* antimony(V) sulfide in P21/c: DD-RSH-CAM with spin-orbit coupling calculated Eg 1.86 eV
* Sr2AuO3 in C2/m: DFT-HSE06 calculated Eg 2.12 eV